Computed values

Within r2SCAN+rVV10, α-PbO2-type TiO2 with 1 Dy and 1 Ta both substituting for Ti per 8 formula units (lowest arrangement found, stress-free, space group C2) (remark: not checked against measurements; the α-PbO2-type cell is partly reconstructed; the α-PbO2-type cell's phonons weren't tested) is found to have a mean Ti–X distance (X = bonded atom) of 1.939 Å, an effective CN of Ti atoms of 5.5, a mean Ta–X distance (X = bonded atom) of 2.078 Å, an effective CN of Ta atoms of 6.8, a mean Dy–X distance (X = bonded atom) of 2.286 Å and an effective CN of Dy atoms of 7.
Within r2SCAN+rVV10, α-PbO2-type TiO2 with 2 Y and 1 W both substituting for Ti per 8 formula units (lowest arrangement found, stress-free, space group P1) (remark: not checked against measurements; the α-PbO2-type cell is partly reconstructed; the α-PbO2-type cell's phonons weren't tested) is found to have a mean Ti–X distance (X = bonded atom) of 1.933 Å, an effective CN of Ti atoms of 5.3, a mean W–X distance (X = bonded atom) of 1.894 Å, an effective CN of W atoms of 5.4, a mean Y–X distance (X = bonded atom) of 2.324 Å and an effective CN of Y atoms of 7.4.
anatase TiO2 with 2 Sb for Ti and 2 N for O in 8 formula units (lowest arrangement found, stress-free, space group Pmm2) was studied in r2SCAN+rVV10 (remark: not checked against measurements), where its mean Ti–X distance (X = bonded atom) equals 1.957 Å, its shortest Ti bond length equals 1.920 Å, its effective CN of Ti atoms equals 5.9, its maximum displacement d_max of Ti from its ideal site equals 0.14 Å, its mean Sb–X distance (X = bonded atom) equals 2.008 Å and its shortest Sb bond length equals 1.971 Å.
Within r2SCAN+rVV10, the α-PbO2 phase of TiO2 with 1 Be substituting for Ti and 2 F for O per 16-formula-unit cell (lowest arrangement found, stress-free, space group P1) (remark: not checked against measurements; the α-PbO2-type cell is partly reconstructed; the α-PbO2-type cell's phonons weren't tested) is found to have a mean Ti–X distance (X = bonded atom) of 1.936 Å, an effective CN of Ti atoms of 5.5, a mean Be–X distance (X = bonded atom) of 1.648 Å and an effective CN of Be atoms of 3.8.
Within r2SCAN+rVV10, rutile TiO2 ((100) film at -3% biaxial strain, space group Pnnm) (remark: not checked against measurements) is found to have a mean Ti–X distance (X = bonded atom) of 1.938 Å, a shortest Ti bond length of 1.921 Å, an effective CN of Ti atoms of 6, a maximum displacement d_max of Ti from its ideal site of 0.00 Å and a maximum displacement d_max of O from its ideal site of 0.11 Å.
anatase TiO2 with 1 In for Ti and 1 interstitial Li in 8 formula units (lowest arrangement found, stress-free, space group Cm) was studied in r2SCAN+rVV10 (remark: not checked against measurements), where its mean Ti–X distance (X = bonded atom) equals 1.948 Å, its effective CN of Ti atoms equals 5.8, its mean In–X distance (X = bonded atom) equals 2.119 Å, its effective CN of In atoms equals 5.9, its mean Li–X distance (X = bonded atom) equals 1.945 Å and its effective CN of Li atoms equals 4.5.
anatase TiO2 with 1 Ta for Ti and 1 N for O in 8 formula units (lowest arrangement found, stress-free, space group Cm) was studied in r2SCAN+rVV10 (remark: not checked against measurements), where its mean Ti–X distance (X = bonded atom) equals 1.951 Å, its effective CN of Ti atoms equals 5.9, its mean Ta–X distance (X = bonded atom) equals 1.984 Å and its effective CN of Ta atoms equals 5.9.
(In, Sb) co-doped rutile TiO2 with 1 In and 1 Sb on Ti sites in 8 formula units (lowest arrangement found, stress-free, space group Cm) was studied in r2SCAN+rVV10 (remark: not checked against measurements), where its mean Ti–X distance (X = bonded atom) equals 1.953 Å, its shortest Ti bond length equals 1.865 Å, its effective CN of Ti atoms equals 5.7, its maximum displacement d_max of Ti from its ideal site equals 0.16 Å, its mean Sb–X distance (X = bonded atom) equals 1.982 Å and its shortest Sb bond length equals 1.969 Å.
α-PbO2-structured TiO2 with 1 Be replacing Ti and 1 vacant O site for every 8 formula units (lowest arrangement found, stress-free, space group P1) was studied in r2SCAN+rVV10 (remark: not checked against measurements; the α-PbO2-type cell is partly reconstructed; the α-PbO2-type cell's phonons weren't tested), where its mean Ti–X distance (X = bonded atom) equals 1.914 Å, its effective CN of Ti atoms equals 5.1, its mean Be–X distance (X = bonded atom) equals 1.648 Å and its effective CN of Be atoms equals 3.9.
anatase-phase TiO2 in which 1 Al and 1 P replace Ti atoms in a cell of 16 formula units (lowest arrangement found, stress-free, space group P1) was studied in r2SCAN+rVV10 (remark: not checked against measurements), where its mean Ti–X distance (X = bonded atom) equals 1.937 Å, its shortest Ti bond length equals 1.770 Å, its effective CN of Ti atoms equals 5.7, its maximum displacement d_max of Ti from its ideal site equals 0.19 Å, its mean Al–X distance (X = bonded atom) equals 1.870 Å and its shortest Al bond length equals 1.802 Å.
(La, Sb) co-doped rutile TiO2 with 1 La and 1 Sb on Ti sites in 8 formula units (lowest arrangement found, stress-free, space group C2) was studied in r2SCAN+rVV10 (remark: not checked against measurements; the rutile cell is partly reconstructed; functionals give different forms of the rutile cell), where its mean Ti–X distance (X = bonded atom) equals 1.912 Å, its shortest Ti bond length equals 1.775 Å, its effective CN of Ti atoms equals 5, its maximum displacement d_max of Ti from its ideal site equals 0.48 Å, its mean Sb–X distance (X = bonded atom) equals 2.004 Å and its shortest Sb bond length equals 1.982 Å.
anatase TiO2 with 1 Ti replaced by Hf in a supercell of 16 formula units (stress-free, space group P-4m2) was studied in r2SCAN+rVV10 (remark: not checked against measurements), where its mean Ti–X distance (X = bonded atom) equals 1.947 Å, its shortest Ti bond length equals 1.887 Å, its effective CN of Ti atoms equals 6, its maximum displacement d_max of Ti from its ideal site equals 0.07 Å, its mean Hf–X distance (X = bonded atom) equals 2.040 Å and its shortest Hf bond length equals 2.018 Å.
Within r2SCAN+rVV10, the rutile modification of TiO2 ((100) film clamped to the lattice of IrO2, space group Pnn2) (remark: not checked against measurements) is found to have a mean Ti–X distance (X = bonded atom) of 1.931 Å, a shortest Ti bond length of 1.859 Å, an effective CN of Ti atoms of 5.1, a maximum displacement d_max of Ti from its ideal site of 0.21 Å and a maximum displacement d_max of O from its ideal site of 0.02 Å.
anatase TiO2:Mg (1 Mg replacing Ti, 1 O vacancy, 8-formula-unit cell) (lowest arrangement found, stress-free, space group Cm) was studied in r2SCAN+rVV10 (remark: not checked against measurements; the anatase cell is probably only metastable), where its mean Ti–X distance (X = bonded atom) equals 1.916 Å, its effective CN of Ti atoms equals 5.4, its mean Mg–X distance (X = bonded atom) equals 2.014 Å and its effective CN of Mg atoms equals 4.8.
Within r2SCAN+rVV10, anatase TiO2 with 1 Ti replaced by Sn in a supercell of 8 formula units ((001) film at -2% biaxial strain, space group P-42m) (remark: not checked against measurements; its symmetry isn't settled) is found to have a mean Ti–X distance (X = bonded atom) of 1.934 Å, a shortest Ti bond length of 1.881 Å, an effective CN of Ti atoms of 5.9, a maximum displacement d_max of Ti from its ideal site of 0.06 Å, a mean Sn–X distance (X = bonded atom) of 2.020 Å and a shortest Sn bond length of 1.991 Å.
Within r2SCAN+rVV10, TiO2 (anatase, 8 f.u.) with Al on 1 of the Ti sites and 1 Li in interstitial positions (lowest arrangement found, stress-free, space group P222) (remark: not checked against measurements) is found to have a mean Ti–X distance (X = bonded atom) of 1.948 Å, a shortest Ti bond length of 1.915 Å, an effective CN of Ti atoms of 6, a maximum displacement d_max of Ti from its ideal site of 0.03 Å, a mean Al–X distance (X = bonded atom) of 1.905 Å and a shortest Al bond length of 1.904 Å.